Crystal  Symmetry  Method  Remark  Result
ScTi2Zn6  P6/mmm, #191  PET-MAD-S 1.6 (machine-learned potential)  -  shear modulus (Hill average) 52.25 GPa; Young's modulus (Hill average) 130.9 GPa; elastic constant C11 184.6 GPa; elastic constant C12 46.96 GPa; elastic constant C13 56.16 GPa; elastic constant C33 119.5 GPa
Co4NiCu  P3m1, #156  PET-OMat-S (machine-learned potential)  -  shear modulus (Hill average) 82.81 GPa; Young's modulus (Hill average) 213.2 GPa; elastic constant C11 294.3 GPa; elastic constant C12 123.5 GPa; elastic constant C13 85.96 GPa; elastic constant C33 323.4 GPa
In2CrAlO6  R3, #146  SevenNet-l3i5 (machine-learned potential)  -  shear modulus (Hill average) 82.93 GPa; Young's modulus (Hill average) 214.1 GPa; elastic constant C11 318.4 GPa; elastic constant C12 147.2 GPa; elastic constant C13 102.7 GPa; elastic constant C33 227.9 GPa
Sr2Pd3ZnSi4  P-4m2  PET-OMat-S (machine-learned potential)  -  shear modulus (Hill average) 35.77 GPa; Young's modulus (Hill average) 94.36 GPa; elastic constant C11 135.0 GPa; elastic constant C12 48.54 GPa; elastic constant C13 70.05 GPa; elastic constant C33 139.2 GPa
Sn2Si3C2Ge3  I-4m2  MACE-MPA-0 (machine-learned potential)  doubtful: it relaxed to a cell whose proportions differ from the given one's by over 8%  shear modulus (Hill average) 33.59 GPa; Young's modulus (Hill average) 89.86 GPa; elastic constant C11 139.2 GPa; elastic constant C12 53.19 GPa; elastic constant C13 77.45 GPa; elastic constant C33 137.9 GPa
Co3Si7  Im-3m, #229  GFN1-xTB (tight binding)  -  shear modulus (Hill average) 10.96 GPa; Young's modulus (Hill average) 32.08 GPa; elastic constant C11 213.3 GPa; elastic constant C12 117.4 GPa; elastic constant C44 1.23 GPa; Poisson's ratio (Hill average) 0.464
NbW2CN2  Amm2  PET-OMAD-S (machine-learned potential)  -  shear modulus (Hill average) 204.1 GPa; Young's modulus (Hill average) 512.6 GPa; Poisson's ratio (Hill average) 0.256
RbKZnGe  Amm2, #38  vdW-DF2  -  shear modulus (Hill average) 5.98 GPa; Young's modulus (Hill average) 15.61 GPa; Poisson's ratio (Hill average) 0.306; longitudinal speed of sound in a polycrystal 2.659 km/s; transverse speed of sound in a polycrystal 1.405 km/s; elastic Debye temperature 141.6 K
ordered Ba1.5Sr0.5SnTe3  P1, #1  PET-MAD-S 1.6 (machine-learned potential)  -  shear modulus (Hill average) 15.89 GPa; Young's modulus (Hill average) 38.61 GPa; highest zone-centre vibration of the computed cell 124.7 cm⁻¹; Poisson's ratio (Hill average) 0.215; longitudinal speed of sound in a polycrystal 2.892 km/s; transverse speed of sound in a polycrystal 1.743 km/s
Ru2Ni7PtPd2  I4mm, #107  PET-OMat-S (machine-learned potential)  -  shear modulus (Hill average) 91.27 GPa; Young's modulus (Hill average) 238.6 GPa; highest zone-centre vibration of the computed cell 256.9 cm⁻¹; energy of mixing from RuPt4Pd and RuNi4Pd in the P4/mmm structure -14.46 meV/atom; Poisson's ratio (Hill average) 0.307; longitudinal speed of sound in a polycrystal 5.386 km/s
CsBrF  I4/mmm, #139  r²SCAN  -  shear modulus (Hill average) 7.91 GPa; Young's modulus (Hill average) 20.99 GPa; elastic constant C11 26.78 GPa; elastic constant C12 14.61 GPa; elastic constant C13 12.66 GPa; elastic constant C33 56.01 GPa
MgAgP  F-43m, #216  PET-OMat-S (machine-learned potential)  -  shear modulus (Hill average) 32.01 GPa; Young's modulus (Hill average) 80.74 GPa; elastic constant C11 97.13 GPa; elastic constant C12 35.96 GPa; elastic constant C44 33.00 GPa; Poisson's ratio (Hill average) 0.261
Mn6InGa3Al2  Cm  MACE-MPA-0 (machine-learned potential)  doubtful: it relaxed to a cell whose proportions differ from the given one's by over 8%  shear modulus (Hill average) 54.66 GPa; Young's modulus (Hill average) 142.7 GPa; highest zone-centre vibration of the computed cell 291.9 cm⁻¹; energy of mixing from Mn3Ga2Al and Mn3In2Al in the Cmmm structure 18.47 meV/atom; Poisson's ratio (Hill average) 0.305; longitudinal speed of sound in a polycrystal 5.321 km/s
Ba7SrGe4As8  P1  PET-OMAD-S (machine-learned potential)  -  shear modulus (Hill average) 20.41 GPa; Young's modulus (Hill average) 51.42 GPa; highest zone-centre vibration of the computed cell 266.4 cm⁻¹; energy of mixing from Ba2GeAs2 and Sr2GeAs2 in the P21/c structure 3.083 meV/atom; Poisson's ratio (Hill average) 0.260; longitudinal speed of sound in a polycrystal 3.433 km/s
BaVSn2F8  P-1, #2  SevenNet-l3i5 (machine-learned potential)  -  shear modulus (Hill average) 13.34 GPa; Young's modulus (Hill average) 33.81 GPa; Poisson's ratio (Hill average) 0.267; longitudinal speed of sound in a polycrystal 3.021 km/s; transverse speed of sound in a polycrystal 1.702 km/s; elastic Debye temperature 217.7 K
Pd8Cu2In  C2/m, #12  SevenNet-0 (machine-learned potential)  -  shear modulus (Hill average) 27.46 GPa; Young's modulus (Hill average) 77.55 GPa; Poisson's ratio (Hill average) 0.412; longitudinal speed of sound in a polycrystal 4.135 km/s; transverse speed of sound in a polycrystal 1.598 km/s; elastic Debye temperature 217.1 K
K2CdGeS4  I-42m, #121  PET-OMat-S (machine-learned potential)  -  shear modulus (Hill average) 11.92 GPa; Young's modulus (Hill average) 30.66 GPa; elastic constant C11 40.43 GPa; elastic constant C12 12.93 GPa; elastic constant C13 7.71 GPa; elastic constant C33 85.50 GPa
KZrF5  Immm, #71  SevenNet-l3i5+D3(BJ) (machine-learned potential)  -  shear modulus (Hill average) 12.96 GPa; Young's modulus (Hill average) 34.30 GPa; Poisson's ratio (Hill average) 0.323; longitudinal speed of sound in a polycrystal 4.368 km/s; transverse speed of sound in a polycrystal 2.233 km/s; elastic Debye temperature 271.9 K
CsTiTe2  C2/c, #15  GGA-PBEsol  -  shear modulus (Hill average) 6.13 GPa; Young's modulus (Hill average) 15.88 GPa; largest spin moment on one atom 0.878 μB; Poisson's ratio (Hill average) 0.295; longitudinal speed of sound in a polycrystal 2.152 km/s; transverse speed of sound in a polycrystal 1.160 km/s
ordered Ta0.5Nb0.5CoP  Pmn21, #31  SevenNet-l3i5 (machine-learned potential)  -  shear modulus (Hill average) 80.41 GPa; Young's modulus (Hill average) 216.9 GPa; highest zone-centre vibration of the computed cell 376.4 cm⁻¹; energy of mixing from TaCoP and NbCoP in the Pnma structure -2.830 meV/atom; Poisson's ratio (Hill average) 0.349; longitudinal speed of sound in a polycrystal 5.948 km/s
Nb2FeGa3  P63/mmc  PET-OMat-S (machine-learned potential)  -  shear modulus (Hill average) 87.53 GPa; Young's modulus (Hill average) 218.7 GPa; elastic constant C11 247.0 GPa; elastic constant C12 94.14 GPa; elastic constant C13 92.38 GPa; elastic constant C33 255.8 GPa
ordered Si0.5Ge1.5C3  Cm, #8  MACE-MPA-0 (machine-learned potential)  -  shear modulus (Hill average) 97.38 GPa; Young's modulus (Hill average) 244.4 GPa; highest zone-centre vibration of the computed cell 825.3 cm⁻¹; energy of mixing from Si2C3 and Ge2C3 in the Cm structure -9.125 meV/atom; Poisson's ratio (Hill average) 0.255; longitudinal speed of sound in a polycrystal 7.775 km/s
Zn3Se2Te  P63mc, #186  PET-OMat-S (machine-learned potential)  -  shear modulus (Hill average) 23.43 GPa; Young's modulus (Hill average) 60.83 GPa; elastic constant C11 84.16 GPa; elastic constant C12 38.96 GPa; elastic constant C13 26.70 GPa; elastic constant C33 98.92 GPa
Ga7N4P3  R3m  PET-OMAD-S (machine-learned potential)  -  shear modulus (Hill average) 57.06 GPa; Young's modulus (Hill average) 147.1 GPa; elastic constant C11 188.8 GPa; elastic constant C12 74.20 GPa; elastic constant C13 66.81 GPa; elastic constant C33 257.1 GPa
ordered InTe0.25S0.75  Pm, #6  PET-MAD-S 1.6+D3(BJ) (machine-learned potential)  -  shear modulus (Hill average) 18.64 GPa; Young's modulus (Hill average) 46.63 GPa; highest zone-centre vibration of the computed cell 314.2 cm⁻¹; Poisson's ratio (Hill average) 0.251; longitudinal speed of sound in a polycrystal 3.195 km/s; transverse speed of sound in a polycrystal 1.843 km/s
ordered Cd0.2Hg0.8Se0.2S0.2Te0.6  Pm, #6  PET-MAD-S 1.6 (machine-learned potential)  -  shear modulus (Hill average) 12.84 GPa; Young's modulus (Hill average) 34.90 GPa; highest zone-centre vibration of the computed cell 245.1 cm⁻¹; energy of mixing from CdHg4Se2Te3 and CdHg4S2Te3 in the R3m structure -0.264 meV/atom; Poisson's ratio (Hill average) 0.359; longitudinal speed of sound in a polycrystal 2.841 km/s
HfV2P  Cmcm, #63  PET-OMat-S (machine-learned potential)  -  shear modulus (Hill average) 94.92 GPa; Young's modulus (Hill average) 239.7 GPa; Poisson's ratio (Hill average) 0.263; longitudinal speed of sound in a polycrystal 5.851 km/s; transverse speed of sound in a polycrystal 3.320 km/s; elastic Debye temperature 445.5 K
ordered OsSi0.25Ge0.75  R3, #146  SevenNet-0 (machine-learned potential)  -  shear modulus (Hill average) 22.71 GPa; Young's modulus (Hill average) 65.32 GPa; highest zone-centre vibration of the computed cell 407.9 cm⁻¹; energy of mixing from OsGe and OsSi in the P213 structure -11.58 meV/atom; Poisson's ratio (Hill average) 0.438; longitudinal speed of sound in a polycrystal 3.780 km/s
ordered Ba0.5Sr1.5RhH5  Pmm2, #25  PET-OMat-S (machine-learned potential)  -  shear modulus (Hill average) 21.16 GPa; Young's modulus (Hill average) 53.53 GPa; highest zone-centre vibration of the computed cell 1753 cm⁻¹; energy of mixing from Sr2RhH5 and Ba2RhH5 in the I4mm structure 7.909 meV/atom; Poisson's ratio (Hill average) 0.265; longitudinal speed of sound in a polycrystal 3.887 km/s
ZrSc3Co8Al4  Pm-3m, #221  MACE-MPA-0 (machine-learned potential)  -  shear modulus (Hill average) 68.39 GPa; Young's modulus (Hill average) 178.6 GPa; elastic constant C11 227.9 GPa; elastic constant C12 115.9 GPa; elastic constant C44 78.16 GPa; highest zone-centre vibration of the computed cell 309.8 cm⁻¹
Cu2GeSSe2  Cmc21  PET-OMat-S (machine-learned potential)  -  shear modulus (Hill average) 26.71 GPa; Young's modulus (Hill average) 70.22 GPa; Poisson's ratio (Hill average) 0.315; longitudinal speed of sound in a polycrystal 4.388 km/s; transverse speed of sound in a polycrystal 2.283 km/s; elastic Debye temperature 275.5 K
TaNb2Co9  R-3m, #166  MACE-MPA-0 (machine-learned potential)  -  shear modulus (Hill average) 97.88 GPa; Young's modulus (Hill average) 257.5 GPa; elastic constant C11 389.3 GPa; elastic constant C12 180.9 GPa; elastic constant C13 143.8 GPa; elastic constant C33 378.3 GPa